Crystal; Symmetry; Functional; Result
Ca₆Cu₂Si₇; No. 12; r²SCAN; "Cu-site V_zz -2.96 ×10²¹ V/m²; asymmetry parameter η of the Cu EFG tensor 0.24; size of the Cu NMR quadrupolar coupling C_Q 15.8 MHz; highest-frequency Cu NQR line 7.96 MHz"
Tl2MnBr2Cl2; C2/m; r2SCAN+U+rVV10; "Br-site V_zz -10.5 ×10²¹ V/m²; asymmetry parameter η of the Br EFG tensor 0.78; size of the Br NMR quadrupolar coupling C_Q 78.3 MHz; highest-frequency Br NQR line 42.9 MHz; Cl-site V_zz 6.72 ×10²¹ V/m²; asymmetry parameter η of the Cl EFG tensor 0.27"
Tl2PbZrSe4; C2/c; r2SCAN+rVV10; "Tl-site V_zz -5.31 ×10²¹ V/m²; asymmetry parameter η of the Tl EFG tensor 0.89; Pb-site V_zz 2.98 ×10²¹ V/m²; asymmetry parameter η of the Pb EFG tensor 0.92; Zr-site V_zz 0.65 ×10²¹ V/m²; asymmetry parameter η of the Zr EFG tensor 0.76"
SrHf₂F₁₀; No. 15; r²SCAN; "Sr-site V_zz -3.59 ×10²¹ V/m²; asymmetry parameter η of the Sr EFG tensor 0.20; size of the Sr NMR quadrupolar coupling C_Q 26.5 MHz; highest-frequency Sr NQR line 4.40 MHz; Hf-site V_zz 10.7 ×10²¹ V/m²; asymmetry parameter η of the Hf EFG tensor 0.34"
C₂Br₂F₄; No. 14; r2SCAN+rVV10; "C-site V_zz -2.87 ×10²¹ V/m²; asymmetry parameter η of the C EFG tensor 0.70; Br-site V_zz 82.8 ×10²¹ V/m²; asymmetry parameter η of the Br EFG tensor 0.04; size of the Br NMR quadrupolar coupling C_Q 618 MHz; highest-frequency Br NQR line 309 MHz"
RbBaNbS₄; No. 11; r2SCAN+rVV10; "Rb-site V_zz 1.08 ×10²¹ V/m²; asymmetry parameter η of the Rb EFG tensor 0.59; size of the Rb NMR quadrupolar coupling C_Q 3.49 MHz; highest-frequency Rb NQR line 1.84 MHz; Ba-site V_zz -5.56 ×10²¹ V/m²; asymmetry parameter η of the Ba EFG tensor 0.94"
SrZn(SeO4)2; R-3; r²SCAN; "Sr-site V_zz 1.42 ×10²¹ V/m²; asymmetry parameter η of the Sr EFG tensor 0.00; size of the Sr NMR quadrupolar coupling C_Q 10.5 MHz; highest-frequency Sr NQR line 1.75 MHz; Zn-site V_zz -0.96 ×10²¹ V/m²; asymmetry parameter η of the Zn EFG tensor 0.00"
MgSc₂Nb₃N₆; No. 12; r²SCAN; "Mg-site V_zz 0.47 ×10²¹ V/m²; asymmetry parameter η of the Mg EFG tensor 0.61; size of the Mg NMR quadrupolar coupling C_Q 2.25 MHz; highest-frequency Mg NQR line 0.636 MHz; Sc-site V_zz -0.61 ×10²¹ V/m²; asymmetry parameter η of the Sc EFG tensor 0.08"
Bi₂S₂ICl; No. 25; r2SCAN+rVV10; "I-site V_zz -35.7 ×10²¹ V/m²; asymmetry parameter η of the I EFG tensor 0.36; size of the I NMR quadrupolar coupling C_Q 593 MHz; highest-frequency I NQR line 174 MHz; Cl-site V_zz -8.40 ×10²¹ V/m²; asymmetry parameter η of the Cl EFG tensor 0.39"
LaPdCd₂; No. 63; r²SCAN; "La-site V_zz 5.55 ×10²¹ V/m²; asymmetry parameter η of the La EFG tensor 0.21; size of the La NMR quadrupolar coupling C_Q 27.7 MHz; highest-frequency La NQR line 5.90 MHz; Pd-site V_zz 15.9 ×10²¹ V/m²; asymmetry parameter η of the Pd EFG tensor 0.39"
Ba3SnAs4; Pnma; r2SCAN+rVV10; "Sn-site V_zz 6.85 ×10²¹ V/m²; asymmetry parameter η of the Sn EFG tensor 0.80"
BaNd₂FeS₅; No. 140; r²SCAN; "Ba-site V_zz -3.97 ×10²¹ V/m²; asymmetry parameter η of the Ba EFG tensor 0.00; size of the Ba NMR quadrupolar coupling C_Q 22.7 MHz; highest-frequency Ba NQR line 11.3 MHz; Fe-site V_zz -4.46 ×10²¹ V/m²; asymmetry parameter η of the Fe EFG tensor 0.00"
NiPtZn; No. 12; r²SCAN; "Zn-site V_zz -2.22 ×10²¹ V/m²; asymmetry parameter η of the Zn EFG tensor 0.26; size of the Zn NMR quadrupolar coupling C_Q 6.55 MHz; highest-frequency Zn NQR line 1.94 MHz"
La2AgS4; P21/c; r²SCAN; "Ag-site V_zz 15.3 ×10²¹ V/m²; asymmetry parameter η of the Ag EFG tensor 0.24"
MgNiGe; No. 62; r²SCAN; "Mg-site V_zz -0.90 ×10²¹ V/m²; asymmetry parameter η of the Mg EFG tensor 0.50; size of the Mg NMR quadrupolar coupling C_Q 4.31 MHz; highest-frequency Mg NQR line 1.24 MHz; Ni-site V_zz 3.00 ×10²¹ V/m²; asymmetry parameter η of the Ni EFG tensor 0.69"
MgNi₂Ge; No. 194; r²SCAN; "Mg-site V_zz -0.99 ×10²¹ V/m²; asymmetry parameter η of the Mg EFG tensor 0.00; size of the Mg NMR quadrupolar coupling C_Q 4.78 MHz; highest-frequency Mg NQR line 1.43 MHz; Ni-site V_zz -2.12 ×10²¹ V/m²; asymmetry parameter η of the Ni EFG tensor 0.00"